First-principles data

| crystal | symmetry | system | theory | remark | result |
|---|---|---|---|---|---|
| C | Fd-3m | As on C's site, charge +1, atom: C with 3 C at 1.52 Å and 1 As at 1.77 Å, 1.8 Å from the defect | r2SCAN ΔSCF | such values missed their lab check; less sure, as charge may have moved towards the hole | core-level C 1s binding-energy shift (relative to the perfect crystal) 0.76 eV; final-state (screening) part of the C 1s shift (relative to the perfect crystal) -0.09 eV |
| the reactant complex of the gas-phase oxidative addition PtCl2(CO) + HI → PtHCl2I(CO) | - | singlet | PBE0-D3(BJ)//ωB97X-D3(BJ) | not checked against measurements | enthalpy at 298 K relative to the separated reactants -97.3 kJ/mol |
| α-Al2O3(0001), hydroxylated, 15.3 bridging OH groups/nm² | - | reaction (O)2AlMe* + H2O → (O)2Al(OH)* + CH4 (co-reactant's ligand exchange; following O-H* + AlMe3 → O-AlMe2* + CH4 and then O-H* + O-AlMe2* → (O)2AlMe* + CH4; the grafted Al is bonded to one Al, two O and one OH of the surface), 1.37 nm² cell | transition-state theory on ωB97M-V//r2SCAN+rVV10 | r2SCAN+rVV10 missed its lab check on barriers; a higher saddle may lie on the way | log10 of the rate of crossing the barrier in s⁻¹ (from the gas at 1 Torr, per free site, 100 °C) -6.9; log10 of the rate of crossing the barrier in s⁻¹ (from the gas at 1 Torr, per free site, 200 °C) -5.1; log10 of the rate of crossing the barrier in s⁻¹ (from the gas at 1 Torr, per free site, 300 °C) -3.9; log10 of the rate of crossing the barrier in s⁻¹ (from the gas at 1 Torr, per free site, 400 °C) -3.0; log10 of the rate constant of crossing the barrier in s⁻¹ (from the adsorbed state, 100 °C) -4.3; log10 of the rate constant of crossing the barrier in s⁻¹ (from the adsorbed state, 200 °C) -0.9 |
| amorphous InGaZnO4 | - | In atom (bonded to 6 O; 3.03 Å from the defect) at interstitial H (charge +1; as a hydroxyl; nearest metals In at 2.4 Å, In at 2.6 Å, Ga at 2.9 Å, In at 3.0 Å and Ga at 3.1 Å) | LAK on r2SCAN geometries | such values missed their lab check, which had only other elements; a learned potential made the glass | quadrupole coupling C_Q of ¹¹⁵In 95 MHz |
| conversion of Ga(OH)2(OGaF2(H2O))(H2O) into GaF3(H2O) and Ga(OH)3(H2O) by reaction with HF in water | - | undissociated molecules at 1 mol/L in pure water, no explicit solvent | ωB97M-V/C-PCM//B3LYP-D4 | checked against only a few measurements | Gibbs energy of reaction at 25 °C 16.1 kJ/mol |
| monoclinic zirconia | - | (H_i–V_O) defect complex, charge -2, spin 1/2, on the O site with 4 Zr at a mean 2.21 Å, about C1 symmetry, nucleus: Zr with 6 O at 2.08 to 2.27 Å, 3.44 Å from the atom with the most spin | HSE06 | hardly checked against measurements for such a metal; the orbital term is left out, and may be large; the isotropic part lacks core polarization | axial ⁹¹Zr hyperfine coupling b (A∥ = a + 2b) -6.59 MHz |
| gaseous ZnMe(SiCl3) | - | name: methyl(trichlorosilyl)zinc | ωB97M-V without VV10//ωB97X-D3(BJ) | - | dipole moment 2.65 D |
| diamond cubic silicon | Fd-3m | Ag_Si defect, in its lowest form at each charge | HSE06 | the spin is unsure | change in formation energy at a hydrostatic volume change of -1.5% (charge 0) 51 meV; change in formation energy at a hydrostatic volume change of +1.5% (charge 0) -52 meV; change in formation energy at -2% biaxial strain in the (001) plane in the most favourable orientation (charge 0) -206 meV; change in formation energy at +2% biaxial strain in the (001) plane in the most favourable orientation (charge 0) -269 meV; change in formation energy at -1% strain under uniaxial stress along [110] in the most favourable orientation (charge 0) 16 meV |
| elementary step cyclo[C(CH2CH3)CH2CH2CH2CH2CH]* → cyclo[C(CH2CH3)CH2CH2CH2CHCH]* + H* on the Mo(321) surface | - | - | non-spin-polarized r2SCAN+rVV10//rev-vdW-DF2 | the same calculation in rev-vdW-DF2 missed its lab check; these minima needn't be the lowest | forward barrier from the local minimum just before the transition state 0.204 eV; reverse barrier from the local minimum just after the transition state 0.654 eV |
| electron-impact cracking of AsO2(OH) gas to AsO(OH)⁺ + O + 2e⁻ | - | - | B2GP-PLYP-D3(BJ)//ωB97X-D3(BJ) | not checked against measurements | thermochemical threshold energy at 0 K 13.47 eV |
| MnF⁻ + O dissociation channel of electron attachment to an isolated MnOF molecule | - | - | r2SCAN-D4//ωB97X-D3(BJ) | not checked against measurements | thermochemical threshold energy at 0 K 3.34 eV |
| a-Si2N2O (NH2: 1.7 nm⁻², OH: 3.4 nm⁻², NH: 3.4 nm⁻²) | - | GeH4 adsorbed, 1.18 nm² cell | transition-state theory on HSE06-D3(BJ)//r2SCAN+rVV10 | not checked against measurements; one patch of a glass that a learned potential made; the slab has a lower form | Arrhenius activation energy of molecular desorption (250 °C) 0.24 eV; log10 of the rate constant of molecular desorption in s⁻¹ (150 °C) 11.4; log10 of the rate constant of molecular desorption in s⁻¹ (250 °C) 12.0; log10 of the rate constant of molecular desorption in s⁻¹ (350 °C) 12.3; log10 of the rate constant of molecular desorption in s⁻¹ (450 °C) 12.5 |
| gaseous WF5(NCO)⁻ | - | doublet, anion of: pentafluoro(isocyanato)tungsten | ωB97X-D3(BJ) | - | Hirshfeld charge on the W atom 0.72 e; least positive Hirshfeld charge on one F atom -0.29 e; most positive Hirshfeld charge on one F atom -0.22 e; Hirshfeld charge on the isocyanato ligand -0.42 e; Hirshfeld spin population on the W atom 0.76; lowest Hirshfeld spin population on one F atom 0.00 |
| H adsorbed on clean Cu(110), coverage 5.6 nm⁻² | - | removal of one surface atom as CuH(g), 0.72 nm² cell | RPBE//r2SCAN+rVV10 | not checked against measurements; an upper bound | removal energy (at the easiest site found, with any ligands taken from the surface) 2.70 eV |
| gas-phase fragmentation of the C2F5I⁻ anion to F⁻ and neutral CF2ICF2 | - | parent molecule: pentafluoroiodoethane | ωB97M-V//ωB97X-D3(BJ) | not checked against measurements | dissociation energy at 0 K 3.31 eV |
| HCOO* on Ru(10-15) | - | 1.35 nm² cell | optB88-vdW//rev-vdW-DF2 | a forced packing, past saturation | mean formation energy per adsorbate (11.8 per nm², against H2O(g), CH4(g) and H2(g)) 1.46 eV |